compound & space group & method & result \\
\hline
germanium difluoride & P2₁2₁2₁ & r2SCAN+rVV10 & electron effective mass along b 0.73 m₀; c-axis electron effective mass 1.3 m₀; a-axis electron effective mass 1.7 m₀ \\
cesium hexafluororhenate(IV) & P3̄m1 & DFT (r2SCAN) & electron eff. mass (ab plane) 39 m₀ \\
ordered Hf₀.₇₅Zr₀.₂₅Se₂ & R3̄m & r2SCAN+rVV10 & electron eff. mass (ab plane) 0.40 m₀; c-axis electron effective mass 0.92 m₀ \\
FrGeH₃ & Pmn2₁ & r2SCAN+rVV10 & electron effective mass along b 0.38 m₀; a-axis electron effective mass 0.90 m₀; c-axis electron effective mass 1.1 m₀ \\
Ba₄As₂IBr & P2/m & r2SCAN+rVV10 & me* at 5° from c 0.46 m₀; effective mass of electrons in the plane perpendicular to that direction 0.47 m₀ \\
Mn₂FeGaO₆ & P1 & r2SCAN+U & electron mass 12° off the [11̄1̄] direction 0.98 m₀; electron mass 15° off the [110] direction 1.6 m₀; electron mass 22° off the [11̄1] direction 3.4 m₀ \\
Sr₂MgP₂ & Ibam & r2SCAN+rVV10 & c-axis electron effective mass 0.28 m₀; electron effective mass along b 0.44 m₀; a-axis electron effective mass 0.91 m₀ \\
lanthanum borate & Ama2 & DFT (r2SCAN) & electron effective mass along b 1.2 m₀; c-axis electron effective mass 1.3 m₀; a-axis electron effective mass 1.6 m₀ \\
Li₂TlGaSe₄ & I4̄ & r2SCAN+rVV10 & electron eff. mass (ab plane) 0.27 m₀; c-axis electron effective mass 0.39 m₀ \\
NaLiTlF₅ & C2/c & DFT (r2SCAN) & me* at 4° from c 0.78 m₀; electron eff. mass (4° off the (100) normal) 0.86 m₀; electron effective mass along b 0.94 m₀ \\
ZnPt(NH₃)₄(C₂O₄)₂·4H₂O & Immm & r2SCAN+rVV10 & a-axis electron effective mass 14 m₀; electron effective mass along b 21 m₀ \\
Bi4V2O11 & P1 & DFT (r2SCAN) & electron eff. mass (24° off the (100) normal) 3.3 m₀; me* at 12° from c 6.6 m₀; effective electron mass at 4° to the b* axis 9.5 m₀ \\
AgScNpSe₄ & Imma & r2SCAN+rVV10 & electron effective mass along b 7.6 m₀; c-axis electron effective mass 16 m₀; a-axis electron effective mass 31 m₀ \\
C₃₈H₂₄Co₂N₆O₁₀ & P1̄ & r2SCAN+rVV10 & electron mass 4° off the [111] direction 3.0 m₀; electron mass 12° off the [11̄1] direction 12 m₀; electron effective mass at 20° from the a axis 32 m₀ \\
Si₂O₃(OH)₂ & C2 & r2SCAN+rVV10 & electron eff. mass (3° off the (100) normal) 0.53 m₀; electron effective mass along b 0.54 m₀; me* at 3° from c 0.55 m₀ \\
KVS₂ & C2/c & r2SCAN+rVV10 & electron effective mass at 14° from the a axis 4.7 m₀; electron effective mass along b 7.0 m₀; electron effective mass at 14° from the normal to the ab plane 16 m₀ \\